1. Ba4Cu2Au (P1), chemically ordered, Cm: r2SCAN crystallographic density D_x 5.326 g cm⁻³, nearest-neighbor distance averaged over all atoms 2.907 Å
2. Mg3Zn3S2Se4 (P3m1), at 4 GPa: PBEsol atomic volume 22 A^3/atom
3. Heusler Co2FeIn (Fm-3m): PET-OMat-S (machine-learned potential) longitudinal wave speed c_L in a polycrystal 5.097 km s⁻¹, aggregate shear-wave velocity V_S 2.526 km s⁻¹, θ_D from elastic constants 356.1 K
4. SrGe2I6 (C2/m), (001) biaxial strain, ε = -1%: B3LYP calculated bandgap 3.4 eV
5. Zr2SnS6 (P-3m1), (0001) biaxial strain, ε = -3.6%: rev-vdW-DF2 atomic volume 21 A^3/atom
6. TaV3Ir2Co4 (Amm2): r2SCAN atomic volume 13 A^3/atom
7. carbon disulfide (CS2) (Cmce), at 1 GPa: DD-r2SCANH calculated bandgap 5.0 eV
8. ordered Zn0.375Hg0.625Se0.5Te0.5 (P3m1), 50% unlike-species pairs, Cm ordering: r2SCAN crystallographic density D_x 7.031 g cm⁻³, nearest-neighbor distance averaged over all atoms 2.592 Å, unit-cell edge length a 8.773 Å, cell parameter along the c axis 7.176 Å